Computed values

beta-tantalum oxynitride, Ti incorporated on the Ta sublattice (Ti_Ta), in the growth that favours it most by r2SCAN with HSE06 band edges -> formation energy in the +3 charge state with the Fermi level at the valence band maximum -0.32 eV, formation energy in the +2 charge state with the Fermi level at the valence band maximum 0.38 eV, formation energy in the 0 charge state with the Fermi level at the valence band maximum 2.52 eV, formation energy in the -1 charge state with the Fermi level at the valence band maximum 3.16 eV
(100) double perovskite Pb2MgTeO6 surface (Fm-3m), terminated by a half layer of Pb2O2, with MgTeO4 beneath, from the bulk band edges by r2SCAN -> ionization potential 6.37 eV
magnesium metasilicate orthopyroxene, missing Mg atom (v_Mg), site 8c at 0.14 0.12 0.51 by HSE06 -> ε(0/−) − E_v 1.34 eV, E_c − ε(0/−) 5.43 eV, ε(−/2−) − E_v 1.84 eV, E_c − ε(−/2−) 4.93 eV
K3PaSn2S6 (C2/m), missing Sn atom (v_Sn), in the growth that favours it most by r2SCAN+rVV10 with HSE06 band edges -> midgap formation energy 0.04 eV
(001) SiTe3 surface (Pnma), SiTe3-terminated, with SiTe3 beneath by r2SCAN+rVV10 -> perpendicular relaxation of the outermost silicon atoms away from the slab's central plane -0.58 Å
α-Y2TiO5, Zr incorporated on the Y sublattice (Zr_Y), site 4c at 0.14 0.25 0.56, in the growth that favours it most by r2SCAN with HSE06 band edges (remark: further charges may be stable) -> formation energy in the +1 charge state with the Fermi level at the valence band maximum -3.66 eV, formation energy in the 0 charge state with the Fermi level at the valence band maximum 0.58 eV
(10-10) SrAs2O6 surface (P63/mcm), terminated by a half layer of SrO2, with As beneath by r2SCAN -> energy of occupied surface states above the valence band maximum 0.69 eV, directionally averaged tensile surface stress -0.4 N/m
(001) AgHg2AlS4 surface (I-42m), terminated by a half layer of Hg, with 2 S beneath, from the bulk band edges by HSE06 -> ionization potential 6.18 eV
Ca6HfO8 (Fm-3m), N incorporated on the O sublattice (N_O), site 24e at 0.22 0 0 by r2SCAN with HSE06 band edges -> free-to-bound emission linewidth at room temperature (electron capture in charge state 0) 0.64 eV
(01-12) AgCoF3 surface (R-3c), AgF-terminated, with F beneath, from the bulk band edges by HSE06 -> electron affinity (EA) 3.59 eV
HfZrO4 (Pc), Al on Hf's site, an ordered alloy by PBE0 (remark: the host may rearrange around Al_Hf(+1)) -> ε(+/0) − E_v 0.89 eV
V0.25Cr0.75B2 (P6/mmm), random alloy by r2SCAN -> ⟨d_NN(V–B)⟩ 2.31 Å, ⟨d_NN(Cr–B)⟩ 2.30 Å
antifluorite potassium chloroplatinate, K self-interstitial (K_i) by DD-RSH-CAM (remark: further charges may be stable) -> ε(+/0) − E_v 3.72 eV, E_c − ε(+/0) 1.00 eV
(1-10) AgP15 surface (P-1), P-terminated, with 2 P, 2 P, P and P beneath, from the bulk band edges by r2SCAN+rVV10 -> ionization potential 5.50 eV
InGa3N4 (Cm), self-trapped electron by r2SCAN (remark: no self-trapped carrier was found) -> self-trapping energy E_ST 0.00 eV
(100) Pd2AuBi surface (Fm-3m), terminated by a half layer of AuBi, with 2 Pd beneath by r2SCAN -> γ_surf 1.00 J/m^2